DFT results

crystal & system & method & mean Sn–Cl bond distance [Å] & total number of HBs donated to the outer solvating waters & number of HOH···solute hydrogen bonds from the outer waters \\
\hline
[SnCl₆]2− in water & octahedral, singlet & B3LYP-D4/C-PCM with 12 explicit outer waters & 2.488 & 0.00 & 8 \\